Calculated properties

Crystal  Symmetry  System  Theory  Remark  Result  experimental value
zinc-blende ZnSe(110) slab  -  4.0 Å thick layer  DFT (PBE)  -  surface energy γ 0.30 J m-2  surface energy = 0.6 J/m² ((110) face, fracture energy, fracture experiments)
SnVSe4  No. 10  2D sheet, 1-layer  PBE+D3(BJ)  -  net magnetization 0.15 Bohr magnetons per atom  -
Heusler MnNi2Ge  Fm-3m  (110) surface, 6.1 Å film  DFT (PBEsol)  -  density of states N(E) averaged over approximately EF ± 0.2 eV 0.575 states/eV per atom; spin polarization P close to the Fermi level -8.86 %; largest local spin magnetic moment μ_spin 3.583 μ_B  -
Li2AgSb  Cmcm  (100) surface, 8.1 Å film  PBE+D3(BJ)  -  electron affinity (EA) 2.93 eV  -
TaTiGe2Si2(100) slab  No. 5  8.6 Å thick layer  DFT (PBE)  -  surface energy γ 1.60 J m-2  -
rhombohedral lanthanum aluminium oxide  No. 167  Vac_La^{×}, 40 atoms/cell  DFT (PBEsol)  doubtful: the moment doesn't fit the electron count, so bands are partly filled on this k-mesh  calculated widest gap in the density of states around EF 3.899 eV; calculated occupied-unoccupied gap 0.000 eV  undoped LaAlO3 (perovskite, R-3c): band gap = 5.6 eV
ST12 germanium(001) slab  -  H-terminated 5.3 Å slab  DFT (PBEsol)  -  valence band maximum below the vacuum level 5.21 eV  -
Sn2AsBr  No. 31  2D sheet, 2-layer  HSE06 hybrid DFT  -  valence band maximum below the vacuum level 5.39 eV  -
rock-salt CaO  Fm-3m  (110) surface, 13.3 Å film  vdW-DF  -  calculated energy band gap 2.47 eV  bulk CaO (NaCl type, Fm-3m): band gap = 7.0 eV (approximate value)
GeSi5  I-4m2  (100) surface, 5.8 Å film, hydrogen-capped  DFT (PBEsol)  -  electron affinity (EA) 3.41 eV  -
AlBN2(010) slab  No. 8  6.7 Å thick layer  HSE06@PBE  -  calculated energy band gap 3.32 eV  -
MgCdHgTe3  C222  -  r2SCAN meta-GGA  -  calculated energy band gap 1.00 eV  -
Cr3Si-type PtMo3  -  Au_Pt, 25% Au-doped  DFT (PBEsol)  -  a 4.967 Å; average distance from the dopant site to its 12 nearest neighbors 2.789 Å; lattice volume change on a per-atom basis 0.564 %  -
ZnMgSSe(11-20) slab  No. 156  4.0 Å thick layer  RPBE+D3  -  valence band maximum below the vacuum level 6.30 eV  -
SnSi4Ge11  No. 6  -  SevenNet-l3i5 (machine-learned potential)  -  mean atomic volume 23.6 Å3/atom  -
GaScN2  No. 166  O_N, site fraction 1/14  DFT (PBE)  -  substitution energy E_sub -2.11 eV  -
In3Al3As5Sb  Cm  neutral Sb-on-In antisite (site 2 of 3), 36-atom cell, from the pure elements  MACE-MPA-0 (machine-learned potential)  -  formation energy E_f 1.13 eV  -
BST 50/50  No. 225  -  DFT-LDA  -  ρ 5.791 g/cc; mean distance to the closest neighbouring atom 2.116 Å; a 7.818 Å; mean separation ⟨d⟩ between strontium and its 12 closest neighbors 2.764 Å; mean separation ⟨d⟩ between barium and its 12 closest neighbors 2.764 Å  -
titanium(III) oxyfluoride(0001) slab  No. 166  11.5 Å thick layer  DFT (PBEsol)  -  net magnetization 0.33 Bohr magnetons per atom  -
Ga4N3P  No. 156  Vac_N^{×} (site 2 of 3), 32 atoms/cell  r2SCAN meta-GGA  -  density of states N(E) averaged over approximately EF ± 0.4 eV 0.107 states/eV per atom  -
Hg3ZnS4  No. 215  -  DFT (PBEsol)  -  mean atomic volume 23.8 Å3/atom  -
NbTaLiNaO6  No. 146  -  DFT (PBE)  -  hole effective mass (harmonic mean over directions) 2.314 m_0  -
Ga2Cu2Se3S  No. 139  -  DFT (PBEsol)  -  mean atomic volume 17.3 Å3/atom  -
tetraindium tritelluride  No. 166  Vac_Te^{×} (site 2 of 2), supercell size: 28 atoms, chemical potential limit: Te-rich  DFT (PBEsol)  doubtful  formation energy E_f 1.56 eV  -
L12 trinickel aluminide(111) slab  -  6.1 Å thick layer  DFT (PBEsol)  -  mean distance to the closest neighbouring atom 2.456 Å; film thickness (nucleus to nucleus) 4.151 Å; smallest interatomic separation 2.448 Å  -
Ga2InPSbAs  No. 1  -  DFT-LDA  -  alloy formation enthalpy from the Imm2 parent compounds InGa2PAs2 and InGa2PSb2 9.770 meV atom⁻¹  -
MoWTe4  No. 31  2D sheet, 1-layer  PBE+D3(BJ)  -  density of states N(E) averaged over approximately EF ± 0.2 eV 0.193 states/eV per atom  -
Mo9B5P  Cmmm  close pair  DFT (PBE)  -  density of states N(E) averaged over approximately EF ± 0.4 eV 0.586 states/eV per atom; pair association energy (negative favors association) -0.032 eV  -
MnP-type WP  Pnma  (100) surface, 11.4 Å film  DFT (PBE)  -  work function φ 4.92 eV  -
VTiN2(110) slab  No. 123  8.3 Å thick layer  DFT (PBEsol)  -  calculated energy band gap 0.00 eV  -
L10 FeNi(110) slab  -  3.5 Å thick layer  RPBE  doubtful: it includes the strain energy of another functional's geometry  surface energy γ 2.00 J m-2  -
3R-moly disulfide  No. 160  2D sheet, 1-layer  PBE0@PBE  -  electron affinity (EA) 3.46 eV  MoS2 (P63/mmc): electron affinity = 4 eV